Calculated properties

With r2SCAN, we obtain for vacancy-mediated migration of Ir in CoSi₂ (cobalt disilicide) (Fm3̄m) (starting from Ir on Si's site and a vacancy of Si, whose lowest pair has Ir moved to Co's site) a Bader atomic charge of iridium in the transition-state configuration of -0.62 e, an Ir magnetic moment at the saddle point of 0 μ_B, a relaxation volume ΔV_rel at the transition state of 1.6 Å3, a minimum Ir-Co distance at the transition state of 2.33 Å and a minimum Ir-Si distance at the transition state of 2.63 Å.
Calculations on an O atom (bonded to 1 In, 1 Ga and 1 Zn; to 1 In, 1 Ga and 2 Zn without the defect; 2.93 Å from the defect) at an O vacancy with one H 2.8 Å away (charge -1; as H on metal; the missing O was bonded to 2 Ga and 2 Zn; the metals nearest to the vacant site are Ga at 1.5 Å, Ga at 1.6 Å, Zn at 2.5 Å, Zn at 2.8 Å and Ga at 3.6 Å) in InGaZnO₄ (amorphous, low density, 5.24 g/cm³) with r2SCAN (remark: such values missed their lab check; a learned potential made the glass; metals trap two of the electrons, and in HSE06 such forms are almost never as stable as charge +1) yield a ¹⁷O C_Q of 4.37 MHz and a quadrupole asymmetry parameter η of 0.49.
With B2GP-PLYP-D3(BJ)//ωB97X-D3(BJ), we obtain for the gas-phase dissociative ionization e⁻ + BMe2(dmae) → BMe2 + dmae⁺ (rearranged) + 2 e⁻ (dmae: 2-dimethylaminoethoxo) (remark: not checked against measurements) a minimum energy thermochemically required for the reaction at 0 K of 10.50 eV.
With PBE0-D3(BJ)//ωB97X-D3(BJ), we obtain for the gas-phase dissociative ionization e⁻ + Hf(NMe2)(OMe) → Hf(OMe) + NMe2⁺ (rearranged) + 2 e⁻ (remark: not checked against measurements) a minimum energy thermochemically required for the reaction at 0 K of 9.65 eV.
With RPBE, we obtain for an adsorbed Ni monomer at a type-B step (triangular microfacet) on Mg(0001) (remark: the adatom is metastable, as it's lower once it enters or rearranges the surface) a ΔE(terrace → step foot) of -0.797 eV.
Calculations on C diffusion along the coincidence interface of Ru(0001) with Ta-terminated WC-type TaN(0001) (matched at 16:13 surface cells, rotated by 13.9°, TaN strained by 2.2% and 2.2%) with PBEsol (remark: the same calculation in r2SCAN missed its lab check; an idealized interface; metastable, as the host can rebuild around the defect) yield a relative energy of substitutional C, referenced to the most stable C state there of 2.87 eV.
With RPBE ΔSCF on r²SCAN+rVV10 geometries, we obtain for an N atom (bonded to 2 C and Si, and to Mo of the surface) of intact adsorbed SiH3(NEt2) on Mo(110) (clean surface) (coverage 0.89 per nm²) (remark: its lab check passed, but had no case like this; at best metastable, as a reacted form is lower) a N 1s BE (vs. E_F, one-point calibration to experiment) of 398.71 eV.
With r2SCAN, we obtain for the H interstitial next to a N-site vacancy in β-silicon nitride (on the N site with 3 Si neighbours at a mean 1.73 Å, net spin 0 μB at charge +2 and 1 μB at charge +1) (remark: one charge is never the lowest (negative U); this method missed its lab check) a double donor level (2+/+) above E_v of 1.61 eV and a double donor level (2+/+) below E_c of 3.37 eV.
Calculations on an In atom (bonded to 6 O; 3.75 Å from the defect) at an O vacancy holding one H (charge +1; as H on metal; the missing O was bonded to 1 In and 3 Zn; nearest metals Zn at 1.7 Å, Zn at 2.0 Å, Zn at 2.3 Å, In at 2.8 Å and In at 3.1 Å) in a-InZnO (In:Zn = 1:2) with HSE06 on r²SCAN geometries (remark: such values missed their lab check, which had only other elements; a learned potential made the glass; includes a lasting rearrangement of the glass) yield a ¹¹⁵In C_Q of -135 MHz.
Calculations on gaseous Hf(NMe2)3(OAc) (name: (acetato)tris(dimethylamido)hafnium) with binary-encounter-Bethe (BEB) theory on G0W0 levels//ωB97X-D3(BJ) (remark: not checked against measurements) yield a Maxwellian-averaged ionization rate coefficient at an electron temperature of 2 eV of 1.5e-15 m³/s, a Maxwellian-averaged ionization rate coefficient at an electron temperature of 3 eV of 9.7e-15 m³/s, a Maxwellian-averaged ionization rate coefficient at an electron temperature of 5 eV of 5.6e-14 m³/s and a Maxwellian-averaged ionization rate coefficient at an electron temperature of 10 eV of 2.8e-13 m³/s.
With binary-encounter-Bethe (BEB) theory on G0W0 levels//ωB97X-D3(BJ), we obtain for gaseous SbOCl2 (name: dichlorooxoantimony) (remark: this method missed its lab check) a maximum total EI cross section of 12.2 Å².
Calculations on a surface Co atom (bonded to 9 Co, and to N of the adsorbate; 0.1 Å above the adsorbate-free surface's top heavy atom; one of 3 alike) beside the adsorbed product of the step NMe2* → NMe* + CH3* (earlier: NMe2 is adsorbed alone) on Co(0001) (clean surface) (coverage 1.19 per nm²) with r²SCAN+rVV10 (remark: the product may have lower forms) yield a shortest Co–Co bond length of 2.42 Å, an upper end of the Co–Co bond-length range of 2.50 Å and a length of the Co-N bond to the adsorbed species of 1.89 Å.
With ωB97M-V/SMD//B3LYP-D4, we obtain for the aqueous-phase reaction between SiF₃(SiH₂F) and H₂O₂ forming SiF₃(OSiH₂F) and H₂O (undissociated molecules at 1 mol/L in pure water, no explicit solvent) (remark: checked against only a few measurements) a free energy of reaction ΔG_r (T = 25 °C) of -575.2 kJ mol⁻¹ and a reaction electronic energy of -591.6 kJ mol⁻¹.
Calculations on a free-standing (101) slab of tetragonal (P42/nmc) ZrO₂ with 6 cation layers (indexed on a 3.6 × 3.6 × 5.2 Å cell, bare, doped with 2 In for Zr and 1 O vacancy per 45 Å² cell, dopants in the middle layers) with r²SCAN+rVV10 (remark: not checked against measurements; the doped film is only metastable) yield an average effective coordination number of In of 6.1, an average length of the bonds formed by indium of 2.213 Å, an avg. In partial charge (Bader) of 2.00 e, a smallest indium–indium spacing of 3.63 Å, a d_min(In–V_O) of 4.15 Å and an average bond vector change in regions remote from the dopants of 0.15 Å.
Calculations on an O-site vacancy next to W incorporated on the Hf sublattice in monoclinic hafnia (charge +2, spin 1, on the O site with 3 Hf at a mean 2.08 Å, about C1 symmetry, nucleus: O with 1 W at 2.00 Å and 2 Hf at 2.12 to 2.14 Å, 2.0 Å from the atom with the most spin) with PBEsol on HSE06 geometries yield a Fermi contact hyperfine coupling a_iso of ¹⁷O of 0.71 MHz, an A_dip(¹⁷O) (A∥ = A_iso + 2A_dip) of -3.52 MHz and a Voronoi spin population of the atom of 0.110 electrons.
Calculations on the HF-mediated cleavage, with HCl, of the Si–O bond in the SiO_xN_y cluster Si(NH₂)₃–OSiH₃ in aqueous solution (3 further explicit waters, etchant at 1 mol/L, its parts already together, associative path) with ωB97M-V/SMD//B3LYP-D4 (remark: this method missed its lab check; probably overstates the barrier, as another protonated group would leave first) yield a gas-phase electronic energy component of the Gibbs free energy of activation at 25 °C of 48.1 kJ mol⁻¹, an implicit solvation term in ΔG‡ (25 °C) of 64.9 kJ mol⁻¹, a zero-point energy contribution to the Gibbs free energy of activation at 25 °C of -15.0 kJ mol⁻¹, a thermal correction to ΔH‡ at 25 °C (ZPE not included) of -3.6 kJ mol⁻¹ and an activation entropy term −TΔS‡ at 25 °C of 7.7 kJ mol⁻¹.
Calculations on F incorporated on the O sublattice next to Al incorporated on the Ge sublattice in α-quartz germania (P3₁21) (charge -1, spin 1/2, about C1 symmetry, nucleus: O with 2 Ge at 1.73 to 1.76 Å, 3.29 Å from the atom with the most spin) with r²SCAN on HSE06 geometries (remark: this charge is never the stable one; in a test radical the isotropic part was over 25% off the all-electron value) yield a Fermi contact hyperfine coupling a_iso of ¹⁷O of -14.8 MHz and an A_dip(¹⁷O) (A∥ = A_iso + 2A_dip) of -0.84 MHz.
With optB88-vdW//rev-vdW-DF2, we obtain for the reaction Ir(MeCp)(chd)* → Ir(chd)* + (MeCp)* on Ir(211) precovered with 7.7 O per nm² (1.82 nm² cell, chd: 1,3-cyclohexadiene) (remark: the same calculation in rev-vdW-DF2 missed its lab check on clean surfaces' barriers; it binds differently on the clean surface) a transition-state destabilisation relative to the clean surface, both energies referenced to the gas (positive = less stable) of 1.53 eV.
With r2SCAN, we obtain for a Ga atom (bonded to 5 O; to 4 O without the defect; 3.38 Å from the defect) at an O vacancy (charge +2; the missing O was bonded to 2 Ga and 1 Zn; nearest metals Ga at 1.9 Å, Ga at 2.2 Å, Zn at 2.5 Å, Ga at 3.4 Å and Ga at 3.5 Å) in a-GaZnO (Ga:Zn = 2:1) (remark: not checked against measurements; a learned potential made the glass; without the cell's charged background, about 0.2 eV higher per unit of positive charge; with the core hole its sign may differ) an initial-state contribution to the Ga 1s binding energy shift from the average over Ga atoms in the defect-free film of 0.93 eV and a Ga 1s BE shift (initial state only, same atom, defective minus pristine) of 0.63 eV.
With LAK on r²SCAN geometries, we obtain for a Zn atom (bonded to 4 O and 1 H; to 4 O without the defect; 2.17 Å from the defect) at an O vacancy with one H 2.4 Å away (charge -1; as H on metal; the missing O was bonded to 1 In and 2 Zn; the metals nearest to the vacant site are Zn at 1.5 Å, Zn at 1.6 Å, In at 2.4 Å, Zn at 2.8 Å and Zn at 2.9 Å) in amorphous 5:1:6 indium-gallium-zinc oxide (remark: such values missed their lab check; a learned potential made the glass; it may ionize in a larger cell; metals trap two of the electrons, and in HSE06 such forms are almost never as stable as charge +1) a QCC C_Q for Zn-67 of 20.3 MHz.
With PBEsol ΔSCF on r²SCAN+rVV10 geometries, we obtain for a surface Zr atom (bonded to 6 O, and to O of the adsorbate; 1.2 Å below the adsorbate-free surface's top heavy atom) beside intact adsorbed benzaldehyde on ZrO₂(1̄11) (monoclinic, hydroxylated, bridging OH at 4.5 nm⁻²) (coverage 0.75 per nm²) (remark: its lab check passed, but had no case like this; a bond of the surface opens; less sure for a transition metal in a compound) a Zr 3d5/2 core-level shift with respect to the substrate line of 0.17 eV.
With transition-state theory on RPBE with r²SCAN+rVV10's prefactor, we obtain for a lone Ni adatom at a square-microfaceted A step on Ag(111) (remark: the same calculation in r2SCAN+rVV10 missed its lab check on barriers; functionals disagree on its spin; only a scale, as the barrier is under 3 kT) a hop frequency per pathway on the terrace at 25 °C of 1.8e+11 s⁻¹, a hop frequency per pathway on the terrace at 100 °C of 3e+11 s⁻¹, a hop frequency per pathway on the terrace at 250 °C of 5.2e+11 s⁻¹ and a hop frequency per pathway on the terrace at 400 °C of 7.1e+11 s⁻¹.
With r2SCAN, we obtain for an O atom (bonded to 3 In; 3.80 Å from the defect) at an O vacancy (charge +2; the missing O was bonded to 4 In; nearest metals In at 2.2 Å, In at 2.6 Å, In at 2.7 Å, In at 2.8 Å and In at 3.6 Å) in In₂O₃ in the amorphous state (remark: such values missed their lab check; a learned potential made the glass; includes a lasting rearrangement of the glass; the sign means little, as η is near 1) a ¹⁷O C_Q of 4.12 MHz and a quadrupole asymmetry parameter η of 0.91.
Calculations on a single Pt adatom on the Hf(0001) surface with transition-state theory on PBEsol (remark: the same calculation in r2SCAN+rVV10 missed its lab check on barriers) yield an adatom hop rate per path along the easy diffusion direction at 25 °C of 1.4e+06 s⁻¹, an adatom hop rate per path along the easy diffusion direction at 100 °C of 2.4e+07 s⁻¹, an adatom hop rate per path along the easy diffusion direction at 250 °C of 6.3e+08 s⁻¹ and an adatom hop rate per path along the easy diffusion direction at 400 °C of 3.8e+09 s⁻¹.